Simulation summary

| compound | case | functional | remark | result |
|---|---|---|---|---|
| a-SiO2 slab with 4.1 surface OH per nm² | bis(2,4-dimethylpentadienyl)ruthenium adsorbed on a full inhibitor layer of bis(dimethylamino)dimethylsilane (bound by SiMe2(NMe2)2 + H* → SiC4H12N* + C2H7N; 2.1 per nm²), 1.45 nm² supercell | transition-state theory on HSE06-D3(BJ)//r²SCAN+rVV10 | not checked against measurements; one patch of a glass that a learned potential made; the slab has a lower form; with estimated vibrations | Arrhenius activation energy of molecular desorption at 250 °C 0.81 eV; log10 of the molecular desorption rate constant in s⁻¹ at 150 °C 9.3; log10 of the molecular desorption rate constant in s⁻¹ at 250 °C 11.1; log10 of the molecular desorption rate constant in s⁻¹ at 350 °C 12.4 |
| amorphous Ta2O5 with 4.7 OH per nm² | tetrakis(dimethylamido)hafnium adsorbed on a full inhibitor layer of ethanol (bound by EtOH + OH* → C2H5O* + H2O; 4.7 per nm²), less one molecule per cell,, 1.27 nm² cell | transition-state theory on optB88-vdW//r²SCAN+rVV10 | not checked against measurements; one patch of a glass that a learned potential made; the slab has a lower form; with estimated vibrations | Arrhenius activation energy of molecular desorption at 250 °C 1.75 eV; log10 of the molecular desorption rate constant in s⁻¹ at 150 °C 2.9; log10 of the molecular desorption rate constant in s⁻¹ at 250 °C 6.9; log10 of the molecular desorption rate constant in s⁻¹ at 350 °C 9.6 |
| pristine Co(0001) | tricarbonyl(trimethylenemethane)ruthenium adsorbed on a full inhibitor layer of (dimethylamino)trimethylsilane (bound by SiMe3(NMe2) → SiC5H14N* + ½ H2; 2.0 per nm²), less one molecule per cell,, 1.47 nm² supercell | transition-state theory on r²SCAN+rVV10 | not checked against measurements; with estimated vibrations | Arrhenius activation energy of molecular desorption at 250 °C 3.25 eV; log10(A_des / s⁻¹) for molecular desorption at 250 °C 18.2; log10 of the molecular desorption rate constant in s⁻¹ at 150 °C -20.6; log10 of the molecular desorption rate constant in s⁻¹ at 250 °C -13.2; log10 of the molecular desorption rate constant in s⁻¹ at 350 °C -8.1 |
| bare TiN(100) | MoF6 adsorbed on a full inhibitor layer of acetic acid (bound by AcOH → C2H3O2* + ½ H2; 5.6 per nm²), less one molecule per cell,, 1.78 nm² cell | transition-state theory on rev-vdW-DF2//r²SCAN+rVV10 | not checked against measurements; with estimated vibrations | Arrhenius activation energy of molecular desorption at 400 °C 2.97 eV; log10 of the molecular desorption rate constant in s⁻¹ at 250 °C -10.9; log10 of the molecular desorption rate constant in s⁻¹ at 400 °C -4.5; log10 of the molecular desorption rate constant in s⁻¹ at 550 °C -0.4 |
| model of the native oxide film on cobalt, wurtzite CoO(0001) with bridging OH at a surface density of 5.7 nm⁻² | bis(cyclopentadienyl)ruthenium adsorbed, 1.40 nm² supercell | transition-state theory on HSE06-D3(BJ)//r²SCAN+rVV10 | not checked against measurements | Arrhenius activation energy of molecular desorption at 250 °C 0.67 eV; log10 of the molecular desorption rate constant in s⁻¹ at 150 °C 8.3; log10 of the molecular desorption rate constant in s⁻¹ at 250 °C 9.8; log10 of the molecular desorption rate constant in s⁻¹ at 350 °C 10.9; log10 of the molecular desorption rate constant in s⁻¹ at 450 °C 11.6 |
| a-HfO2 slab with 6.7 surface OH per nm² | tetrakis(dimethylamido)hafnium adsorbed, 1.19 nm² supercell | transition-state theory on r²SCAN+rVV10 | not checked against measurements; includes a rearrangement of the surface; one patch of a glass that a learned potential made | Arrhenius activation energy of molecular desorption at 250 °C 1.98 eV; log10(A_des / s⁻¹) for molecular desorption at 250 °C 23.6; log10 of the molecular desorption rate constant in s⁻¹ at 150 °C 0.0; log10 of the molecular desorption rate constant in s⁻¹ at 250 °C 4.5; log10 of the molecular desorption rate constant in s⁻¹ at 350 °C 7.5; log10 of the molecular desorption rate constant in s⁻¹ at 450 °C 9.7 |
| pristine Pt(111) | tricarbonyl(cycloheptatriene)molybdenum adsorbed, 1.07 nm² supercell | transition-state theory on r²SCAN+rVV10 | a lower, reacted state exists; crowded by its periodic images; its electronic state is in doubt; the adsorbed molecule has a nearly broken bond | Arrhenius activation energy of molecular desorption at 250 °C 4.40 eV; log10(A_des / s⁻¹) for molecular desorption at 250 °C 21.5; log10 of the molecular desorption rate constant in s⁻¹ at 150 °C -30.9; log10 of the molecular desorption rate constant in s⁻¹ at 250 °C -20.9; log10 of the molecular desorption rate constant in s⁻¹ at 350 °C -14.1; log10 of the molecular desorption rate constant in s⁻¹ at 450 °C -9.2 |
| pristine Ru(0001) | methoxo(methyl)bis(methylcyclopentadienyl)hafnium adsorbed on a full inhibitor layer of pyridine (bound by pyridine → pyridine*; 2.5 per nm²), 1.57 nm² supercell | transition-state theory on rev-vdW-DF2//r²SCAN+rVV10 | not checked against measurements; with estimated vibrations | Arrhenius activation energy of molecular desorption at 250 °C 0.64 eV; log10 of the molecular desorption rate constant in s⁻¹ at 150 °C 11.1; log10 of the molecular desorption rate constant in s⁻¹ at 250 °C 12.6 |
| a-Al2O3 slab with 7.2 surface OH per nm² | (cyclopentadienyl)indium adsorbed, 1.11 nm² supercell | transition-state theory on rev-vdW-DF2//r²SCAN+rVV10 | not checked against measurements; one patch of a glass that a learned potential made; the adsorbed molecule has a nearly broken bond; the slab has a lower form | Arrhenius activation energy of molecular desorption at 250 °C 0.77 eV; log10 of the molecular desorption rate constant in s⁻¹ at 150 °C 7.5; log10 of the molecular desorption rate constant in s⁻¹ at 250 °C 9.3; log10 of the molecular desorption rate constant in s⁻¹ at 350 °C 10.5; log10 of the molecular desorption rate constant in s⁻¹ at 450 °C 11.3 |
| pristine Mo(110) | MoOCl4 adsorbed on a full inhibitor layer of 3-hexyne (bound by hexyne → C6H9* + ½ H2; 3.3 per nm²), 1.54 nm² supercell | transition-state theory on optB88-vdW//r²SCAN+rVV10 | not checked against measurements; the adsorbed precursor is ionized, so this holds only at about one per cell; with estimated vibrations | Arrhenius activation energy of molecular desorption at 400 °C 1.67 eV; log10 of the molecular desorption rate constant in s⁻¹ at 250 °C 0.5; log10 of the molecular desorption rate constant in s⁻¹ at 400 °C 4.1; log10 of the molecular desorption rate constant in s⁻¹ at 550 °C 6.4 |
| pristine W(110) | bis(ethylbenzene)molybdenum adsorbed on a full inhibitor layer of butanethiol (bound by BuSH → C4H9* + S* + ½ H2; 2.7 per nm²), less one molecule per cell,, 1.48 nm² supercell | transition-state theory on optB88-vdW//r²SCAN+rVV10 | not checked against measurements; a structure isn't fully relaxed; with estimated vibrations | Arrhenius activation energy of molecular desorption at 250 °C 1.29 eV; log10 of the molecular desorption rate constant in s⁻¹ at 150 °C 3.0; log10 of the molecular desorption rate constant in s⁻¹ at 250 °C 6.0; log10 of the molecular desorption rate constant in s⁻¹ at 350 °C 8.0 |
| pristine Cu(111) | tetrakis(dimethylamido)molybdenum adsorbed, 0.88 nm² supercell | transition-state theory on r²SCAN+rVV10 | crowded by its periodic images | Arrhenius activation energy of molecular desorption at 250 °C 1.76 eV; log10(A_des / s⁻¹) for molecular desorption at 250 °C 21.6; log10 of the molecular desorption rate constant in s⁻¹ at 150 °C 0.6; log10 of the molecular desorption rate constant in s⁻¹ at 250 °C 4.7; log10 of the molecular desorption rate constant in s⁻¹ at 350 °C 7.4; log10 of the molecular desorption rate constant in s⁻¹ at 450 °C 9.3 |